Computed values

1. PtAgCu3 (space group R3m), +3.6% biaxial strain in the (11-20) plane, other dimensions held: MACE-MPA-0 (machine-learned potential) energy relative to the unstrained cell 30.92 meV/atom, mean in-plane stress, positive in tension 8.727 GPa
2. Ge<sub>2</sub>BiSbS<sub>5</sub> (space group R3m), under uniaxial strain of +4.5% in the [1-100] direction, other dimensions fixed: rev-vdW-DF2 energy relative to the unstrained cell 9.974 meV/atom, uniaxial stress, positive in tension 3.061 GPa
3. SiO2 (space group Pna21), -2.25% uniaxial strain along [001]: PBE energy relative to the unstrained cell 1.719 meV/atom, uniaxial stress, positive in tension -1.511 GPa
4. InGaSe2 (space group I222), +2% biaxial strain in the (001) plane, other dimensions held: PET-MAD-S 1.6 (machine-learned potential) energy relative to the unstrained cell 4.815 meV/atom, mean in-plane stress, positive in tension 1.396 GPa
5. Cd3F2Br2Cl2 (space group Fmmm), +2% uniaxial strain along [010], other dimensions held: PBEsol energy relative to the unstrained cell 1.652 meV/atom, uniaxial stress, positive in tension 0.907 GPa
6. NaCl-type CdTe, +1% biaxial strain parallel to (001), zero out-of-plane strain: SevenNet-l3i5 (machine-learned potential) energy relative to the unstrained cell 1.926 meV/atom, mean in-plane stress, positive in tension 1.037 GPa
7. Pb<sub>3</sub>Ti<sub>2</sub>SnO<sub>9</sub> (lead titanium tin oxide) (space group Cm), +1.5% biaxial strain parallel to (001), zero out-of-plane strain: MACE-MPA-0 (machine-learned potential) energy relative to the unstrained cell 3.928 meV/atom, mean in-plane stress, positive in tension 2.720 GPa
8. Ba<sub>2</sub>AlTaO<sub>6</sub> (barium aluminum tantalum oxide) (space group P4/mmm), under biaxial strain of +2% in the (001) plane: PBEsol energy relative to the unstrained cell 10.27 meV/atom, mean in-plane stress, positive in tension 6.387 GPa
9. NiRuGeSi (space group Pmn2<sub>1</sub>), -2% [100] uniaxial strain: MACE-MPA-0 (machine-learned potential) energy relative to the unstrained cell 1.966 meV/atom, uniaxial stress, positive in tension -2.356 GPa
10. CsCl-type RbI (space group Pm-3m), +2% biaxial strain in the (001) plane, other dimensions held: PBE energy relative to the unstrained cell 3.622 meV/atom, mean in-plane stress, positive in tension 0.589 GPa
11. Ba<sub>2</sub>ZnMoO<sub>6</sub> (barium zinc molybdenum oxide) (space group Fm-3m), under biaxial strain of -2.25% in the (001) plane: PBEsol energy relative to the unstrained cell 8.818 meV/atom, mean in-plane stress, positive in tension -4.933 GPa
12. Ba2TiSnO6 (space group P4/mmm), -3% biaxial strain in the (110) plane: LDA (remark: doubtful) energy relative to the unstrained cell 30.14 meV/atom